Simulation summary

Formula & Space group & System & Functional & Remark & Result \\
\hline
BeCN2 & I-42d, tetragonal & at p = 3 GPa & r2SCAN0 & - & calculated min. direct gap 6.841 eV \\
Al2GaInSb4 & P-4m2, tetragonal & - & PET-MAD-S 1.6 (machine-learned potential) & - & lowest optical phonon frequency at Γ (imaginary shown as negative) 41.55 cm^-1; average lattice thermal conductivity at 300 K 15.58 W/mK; κL perpendicular to c at 300 K 17.48 W/mK; κL,c(300 K) 11.79 W/mK; average κL at 300 K (isotopically pure) 15.72 W/mK \\
HfSi2W & P21/m, monoclinic & - & r2SCAN meta-GGA & - & calculated bandgap energy 0.0 eV \\
Ca3ZnO4 & Pm-3m & - & DFT (PBEsol) & - & arithmetic mean of the Voigt and Reuss shear moduli 79.60 GPa; Young's modulus (Voigt–Reuss–Hill average) 197.0 GPa; max. Γ phonon freq. (computed cell) 410.0 cm^-1; Poisson's ratio (Voigt–Reuss–Hill average) 0.237; vL (polycrystal) 7.529 km/s; transverse sound velocity vt of the polycrystalline aggregate 4.419 km/s \\
Au2LaSb2Sr & P-3m1, trigonal & - & r2SCAN meta-GGA & - & DOS within ~0.2 eV of EF 0.352 states/eV per atom; direction-averaged Drude plasma frequency 2.567 eV; free-carrier plasma energy in the ab plane 3.030 eV; direction-averaged resistivity scaling figure of merit (ρ0λ) 33.68 10⁻¹⁶ Ω m²; in-plane ρλ product 24.95 10⁻¹⁶ Ω m² \\
BiCuO4 & Cmmm, orthorhombic & - & DFT (PBEsol) & without LO-TO splitting & highest Γ-point phonon frequency 589 cm^-1 \\
TiCo2Pt & P4/mmm & -0.75% biaxial strain in the (001) plane & DFT (PBEsol) & doubtful: the cells may be in different spin or electronic states, so their differences needn't come from the stated change & total magnetic moment per atom 0.0 μB/atom \\
Lu2STe & R3m, rhombohedral & - & BEEF-vdW & - & calculated bandgap energy 0.0 eV \\
B4Ca2Co4NO & Cmmm, orthorhombic & +1.2% uniaxial deformation along [100] & DFT-LDA & - & DOS within ~0.4 eV of EF 0.552 states/eV per atom \\
HfNi4Ti & F-43m, cubic & - & DFT (PBEsol) & - & compression modulus 201 GPa \\
AuBa2P & Fm-3m, cubic & - & PET-OMAD-S (machine-learned potential) & - & vL (polycrystal) 3.179 km/s; transverse sound velocity vt of the polycrystalline aggregate 1.789 km/s; elastic Debye temperature θD 192.5 K \\
S6TiZr & Pm, monoclinic & - & r2SCAN+D3(BJ)-ATM & - & atomic volume 20 Å³ per atom \\